DFT results

Crystal  Case  Theory  Remark  Mean Cl-Al ICOHP (added Cl bonded to 1 Al) [eV]  Mean Cl-Al bond order ICOBI (added Cl bonded to 1 Al)
AlN(10-10), with one NH2 on each top Al and one H on each top N, after replacing 1.1 NH2 per nm² by Cl  0.93 nm² cell  r2SCAN+rVV10  from a provisional projection  -6.61  0.75